First-principles data

Sr2ScNbO6 in P4/mmm / r2SCAN (remark: doubtful) / hole mass (harmonic mean over directions) 1.553 m_e